First-principles data

Crystal & Space group & Case & Theory & Remark & Result \\
\hline
rutile titanium dioxide & P42/mnm, No. 136 & Ge replacing Ti & r2SCAN meta-GGA & - & unpaired electron count at charge +1 1; unpaired electron count at charge 0 0.0 \\
alpha-quartz germanium dioxide & - & Zn replacing Ge & r2SCAN meta-GGA & the spin is unsure & unpaired electron count at charge 0 2; unpaired electron count at charge -1 1; unpaired electron count at charge -2 0.0 \\
GeSi3 & P-4m2 & F on Ge's site, an ordered alloy & r2SCAN meta-GGA & the spin is unsure & unpaired electron count at charge +1 0.0; unpaired electron count at charge 0 1; μ_F in the PAW sphere at defect charge state q = 0 0.02 Bohr magnetons \\
wurtzite aluminum nitride & P63mc, No. 186 & Y replacing Al & r2SCAN meta-GGA & - & unpaired electron count at charge +1 1; unpaired electron count at charge 0 0.0 \\
cristobalite-like GeSe2 & I-42d & P on Se's site & r²SCAN+rVV10 & - & unpaired electron count at charge +1 0.0; unpaired electron count at charge 0 1; unpaired electron count at charge -1 0.0; μ_P in the PAW sphere at defect charge state q = 0 0.34 Bohr magnetons \\
beta-gallium oxide & C2/m, No. 12 & As replacing O, 4i site, CN = 3 (Ga), mean d = 1.87 Å & r2SCAN meta-GGA & - & unpaired electron count at charge +5 0.0; unpaired electron count at charge +1 0.0; unpaired electron count at charge 0 1; unpaired electron count at charge -1 0.0 \\
1T-hafnium disulfide & - & N replacing S & r²SCAN+rVV10 & - & unpaired electron count at charge 0 1; unpaired electron count at charge -1 0.0 \\
orthorhombic germanium selenide & - & Sn replacing Se & r²SCAN+rVV10 & - & unpaired electron count at charge 0 0.0; unpaired electron count at charge -1 1; unpaired electron count at charge -2 0.0; μ_Sn in the PAW sphere at defect charge state q = -1 0.18 Bohr magnetons \\
hexagonal indium nitride & - & As replacing N & r2SCAN meta-GGA & - & unpaired electron count at charge +1 1; unpaired electron count at charge 0 0.0; μ_As in the PAW sphere at defect charge state q = +1 0.15 Bohr magnetons \\
YAG (Y3Al5O12) & Ia-3d & B on O's site & r2SCAN meta-GGA & the spin is unsure & unpaired electron count at charge -2 1 \\
bixbyite yttrium oxide & - & Zr replacing Y, 8a site, CN = 6 (O), d_avg = 2.28 Å & r2SCAN meta-GGA & - & unpaired electron count at charge +1 0.0; unpaired electron count at charge 0 1 \\
ζ-niobium pentoxide & - & P replacing O, Wyckoff position 4e, coordinated by 2 Nb at 1.93 Å on average & r2SCAN meta-GGA & a lower state may be missing & unpaired electron count at charge +7 0.0; unpaired electron count at charge -1 0.0 \\
cubic aluminum antimonide & - & W in an interstitial position & r²SCAN+rVV10 & the spin is unsure; a lower state may be missing & unpaired electron count at charge +2 2; unpaired electron count at charge +1 1; unpaired electron count at charge 0 0.0; unpaired electron count at charge -1 1; μ_W in the PAW sphere at defect charge state q = +2 1.33 Bohr magnetons; μ_W in the PAW sphere at defect charge state q = +1 0.67 Bohr magnetons \\
c-boron nitride & - & O replacing N & r2SCAN meta-GGA & - & unpaired electron count at charge +1 0.0; unpaired electron count at charge 0 1 \\
wurtzite CdS & P63mc & N on S's site & r²SCAN+rVV10 & the spin is unsure & unpaired electron count at charge +3 2; unpaired electron count at charge +2 1; unpaired electron count at charge +1 0.0; unpaired electron count at charge 0 1; unpaired electron count at charge -1 0.0 \\
CuAu-I GaAlAs2 & - & Ru in an interstitial position, alloy with ordered site occupancies & r2SCAN meta-GGA & the spin is unsure; a lower state may be missing & unpaired electron count at charge +2 0.0; unpaired electron count at charge +1 1; unpaired electron count at charge 0 2; unpaired electron count at charge -2 0.0; μ_Ru in the PAW sphere at defect charge state q = +1 0.78 Bohr magnetons; μ_Ru in the PAW sphere at defect charge state q = 0 1.49 Bohr magnetons \\
wurtzite zinc oxide & - & Se replacing O & r2SCAN meta-GGA & - & unpaired electron count at charge +2 0.0; unpaired electron count at charge +1 1; unpaired electron count at charge 0 0.0 \\
disilicon dinitride oxide & Cmc21, No. 36 & Mn in an interstitial position & r2SCAN meta-GGA & a lower state may be missing & unpaired electron count at charge +2 5; unpaired electron count at charge +1 4; unpaired electron count at charge -1 4; unpaired electron count at charge -2 1; μ_Mn in the PAW sphere at defect charge state q = +2 4.54 Bohr magnetons; μ_Mn in the PAW sphere at defect charge state q = +1 3.73 Bohr magnetons \\
magnesium oxide & Fm-3m, No. 225 & N replacing O & r2SCAN meta-GGA & the spin is unsure & unpaired electron count at charge +2 3; unpaired electron count at charge +1 2; unpaired electron count at charge 0 1; unpaired electron count at charge -1 0.0; μ_N in the PAW sphere at defect charge state q = +2 1.22 Bohr magnetons; μ_N in the PAW sphere at defect charge state q = +1 0.99 Bohr magnetons \\
2H-WS2 & P63/mmc & interstitial As & r²SCAN+rVV10 & the spin is unsure; a lower state may be missing & unpaired electron count at charge +2 1; unpaired electron count at charge -1 0.0; μ_As in the PAW sphere at defect charge state q = +2 0.29 Bohr magnetons \\
4H-silicon carbide & P63mc, No. 186 & Ge replacing C, 2b site, CN = 4 (Si), d_avg = 1.88 Å & r2SCAN meta-GGA & the spin is unsure & unpaired electron count at charge +1 1; unpaired electron count at charge 0 0.0; μ_Ge in the PAW sphere at defect charge state q = +1 0.18 Bohr magnetons \\
zinc-blende GaSb & F-43m & Co on Ga's site & r²SCAN+rVV10 & - & unpaired electron count at charge 0 2; unpaired electron count at charge -1 3; μ_Co in the PAW sphere at defect charge state q = 0 1.95 Bohr magnetons; μ_Co in the PAW sphere at defect charge state q = -1 2.09 Bohr magnetons \\
zinc-blende AlAs & F-43m & Sn on As's site & r2SCAN meta-GGA & the spin is unsure & unpaired electron count at charge +2 1; unpaired electron count at charge 0 1; unpaired electron count at charge -1 0.0; μ_Sn in the PAW sphere at defect charge state q = +2 0.26 Bohr magnetons; μ_Sn in the PAW sphere at defect charge state q = 0 0.22 Bohr magnetons \\
sapphire (alumina) & - & Ru replacing Al & r2SCAN meta-GGA & the spin is unsure & unpaired electron count at charge +2 3; unpaired electron count at charge +1 2; unpaired electron count at charge 0 1; unpaired electron count at charge -1 0.0; unpaired electron count at charge -5 0.0; μ_Ru in the PAW sphere at defect charge state q = +2 2.10 Bohr magnetons \\
YAl3N4 & Cm, No. 8 & Mn replacing Y, alloy with ordered site occupancies & r2SCAN meta-GGA & - & unpaired electron count at charge +2 2; unpaired electron count at charge +1 3; unpaired electron count at charge 0 4; unpaired electron count at charge -1 5; μ_Mn in the PAW sphere at defect charge state q = +2 1.97 Bohr magnetons; μ_Mn in the PAW sphere at defect charge state q = +1 2.82 Bohr magnetons \\
monoclinic zirconia & P21/c, No. 14 & W in an interstitial position & r2SCAN meta-GGA & the spin is unsure; a lower state may be missing & unpaired electron count at charge +6 0.0; unpaired electron count at charge +5 1; unpaired electron count at charge +4 0.0; unpaired electron count at charge +3 1; unpaired electron count at charge +2 0.0; unpaired electron count at charge +1 1 \\
ferroelectric lithium tantalate & R3c, No. 161 & Mo replacing Li & r2SCAN meta-GGA & the spin is unsure & unpaired electron count at charge +5 0.0; unpaired electron count at charge +4 1; unpaired electron count at charge +3 2; unpaired electron count at charge +2 3; unpaired electron count at charge +1 2; unpaired electron count at charge -1 0.0 \\
molybdenite (molybdenum disulfide) & P63/mmc, No. 194 & B in an interstitial position & r²SCAN+rVV10 & the spin is unsure; a lower state may be missing & unpaired electron count at charge +3 0.0; unpaired electron count at charge +2 1; unpaired electron count at charge +1 0.0; unpaired electron count at charge -1 0.0; unpaired electron count at charge -2 1; μ_B in the PAW sphere at defect charge state q = +2 0.10 Bohr magnetons \\
calcium fluoride & Fm-3m, No. 225 & vanadium replacing Ca & r2SCAN meta-GGA & - & unpaired electron count at charge +3 0.0; unpaired electron count at charge +2 1; unpaired electron count at charge +1 2; unpaired electron count at charge 0 3; unpaired electron count at charge -1 4; unpaired electron count at charge -3 4 \\
carbon & Fd-3m, No. 227 & substitutional Cl & r2SCAN meta-GGA & the spin is unsure & unpaired electron count at charge +2 1; unpaired electron count at charge +1 0.0; unpaired electron count at charge 0 1; unpaired electron count at charge -1 2; unpaired electron count at charge -2 1; μ_Cl in the PAW sphere at defect charge state q = +2 0.11 Bohr magnetons \\
B-tantalum pentoxide & C2/c, No. 15 & Mn replacing Ta & r2SCAN meta-GGA & - & unpaired electron count at charge +2 0.0; unpaired electron count at charge +1 3; unpaired electron count at charge 0 2; unpaired electron count at charge -1 3; unpaired electron count at charge -2 4; unpaired electron count at charge -3 5 \\
ceria (CeO2) & Fm-3m, No. 225 & Si replacing Ce & r2SCAN meta-GGA & - & unpaired electron count at charge +4 0.0; unpaired electron count at charge +3 1; unpaired electron count at charge 0 0.0; μ_Si in the PAW sphere at defect charge state q = +3 -0.01 Bohr magnetons \\